DFT results

Rb2Na2BaBi2 (space group R-3m, no. 166) by r2SCAN+rVV10 shifted to the HSE06 gap -> n∞ 3.02, high-frequency dielectric constant 9.12, refractive index at a wavelength of 589 nm 3.85, birefringence in the long-wavelength limit 0.072, birefringence Δn at 589 nm 0.258, photon energy hν at the 1 per micron onset of direct absorption 0.86 eV
Heusler Pd2TiAl by r²SCAN -> per-atom electron population of the occupied Pd(4d) states 9.3, occupied Pd 4d band centre relative to EF -3.98 eV, per-atom electron population of the occupied Ti(3d) states 2.7, occupied Ti 3d band centre relative to EF -2.43 eV, per-atom electron population of the occupied Al(3p) states 2.5, occupied Al 3p band centre relative to EF -3.41 eV
V6RhSi (space group Pm-3, no. 200) by r²SCAN -> compression modulus 218 GPa
Ba4(HF2)(PF6)3F4 (space group P-1) by r2SCAN + spin-orbit coupling -> valence-band spin splitting 0.00 meV, VB spin-splitting coefficient α 0.00 eV Å, conduction-band spin splitting 0.00 meV, conduction-band spin-splitting coefficient α 0.00 eV Å
Fe(CO3)(SO4) (space group P-1, no. 2) by r2SCAN+U+rVV10 -> per-atom electron population of the occupied O(2p) states 4.8, O 2p-band center vs. VBM (occupied states) -2.93 eV
La4RuAg2 (space group C2/m) by r²SCAN -> ħω_p (intraband, unscreened) 2.66 eV, minimum Drude plasma frequency over polarization directions 2.49 eV, energy of the lowest plasmon mode 11.05 eV, quasi-static Q_LSPR (−ε1/ε2) at 633 nm 0.17, solar absorptance αs (opaque) 43 %, luminous transmittance of a 10 nm thick film 29 %
YAc(CN2)3 (space group R3, no. 146) by r²SCAN -> energy spacing of the two uppermost valence bands 0.02 eV
Ca5CuAg4 (space group P4/mmm, no. 123) by r²SCAN -> ⟨V_Bader⟩(Ca) 15.1 Å³, ⟨V_Bader⟩(Cu) 31.0 Å³, ⟨V_Bader⟩(Ag) 34.5 Å³